Q: What does r2SCAN+rVV10 give for the reaction O-TaCl4* + H2O → O-TaCl3(OH)* + HCl (co-reactant's ligand exchange; following O-H* + TaCl5 → O-TaCl4* + HCl; the grafted Ta is bonded to one O and one OH of the surface) on α-cristobalite SiO$_2$(101) with single silanols (one OH per surface Si) at 4.9 per nm² (1.63 nm² supercell)?
A: The zero-point energy correction to the activation energy from the adsorbed state is -0.14 eV, the zero-point energy correction to the transition-state energy relative to the separated reactants is -0.03 eV, the zero-point correction to E$_{ads}$ before reaction is 0.11 eV and the ZPE contribution to the overall reaction energy, with reactants and products both at infinite separation is -0.09 eV.

Q: What does r2SCAN+rVV10 give for acetic acid adsorbed on amorphous InGaZnO4 with 6.9 OH per nm² (0.86 intact molecules per nm²) (remark: one small patch, and a learned potential made the glass; the surface is metastable, as it has a lower form)?
A: The deformation energy of the substrate is 0.41 eV, the adsorbate preparation energy is 0.37 eV, the interaction energy of the deformed adsorbate and surface is -2.17 eV and the E$_c$^nl contribution to E$_{ads}$ is -0.35 eV.

Task: estimate the optB88-vdW//r2SCAN+rVV10 result for the reaction HfCl4 → HfCl3* + Cl* on bare a-HfO$_2$ (surface cell area 1.19 nm²) (remark: not checked against measurements; one patch of a glass that a learned potential made; other bonds change too).
Answer: reaction energy to the adsorbed products, relative to the separated reactants -3.66 eV